Computed values

crystal & symmetry & case & method & remark & net unpaired spin inside the atomic Voronoi polyhedron [electrons] \\
\hline
4H-SiC & P63mc & S on C's site next to Ti on Si's site, 4H polytype, charge 0, spin 1, on the quasi-cubic site of C and the quasi-cubic site of Si, about C3v symmetry, nucleus: C with 4 Si at 1.86 to 1.89 Å, 5.31 Å from the atom with the most spin, mean of 3 alike & r2SCAN on HSE06 geometries & - & 0.009 \\
monoclinic HfO2 & #14 & complex formed by lutetium at the hafnium position and lutetium at the hafnium position, charge -1, spin 1/2, about C1 symmetry, nucleus: Hf with 7 O at 2.05 to 2.21 Å, 2.1 Å from the atom with the most spin & r2SCAN on HSE06 geometries & this charge is never the stable one & -0.015 \\